Calculated properties

PET-OMat-S (machine-learned potential) gives Sr5Bi2OTe (P4/mmm) (at 4.5 GPa) a volume per atom of 31 Å3/atom. PET-OMat-S (machine-learned potential) predicts that La2Ru2Al2C (#12) (remark: without LO-TO splitting) has a highest-frequency Γ mode without LO–TO splitting of 816 cm⁻¹. r2SCAN gives CaCu2Ga (#166) (constrained to the CaCu2Al lattice) a θ_D from elastic constants of 307.4 K. PBEsol+DMFT predicts that FeIrPtGa (#216) has a maximum long-time d-shell magnetic moment in the paramagnetic phase of 2.839 Bohr magnetons and a largest instantaneous d-shell moment m_inst of 2.973 Bohr magnetons. r2SCAN gives Zn2Ge2PAs3 (#1) (+1% [100] uniaxial strain) a volume per atom of 22 Å3/atom. LAK gives ordered MoGe0.75Sn0.25 (#38) (at 1 gigapascals) a volume per atom of 21 Å3/atom. r2SCAN+D3(BJ) gives Hf3SSeTe4 (P3m1) (at 4 GPa) a calculated energy gap of 0.0 eV. HSE06 gives Pt6Al8Si (#148) a volume per atom of 16 Å3/atom.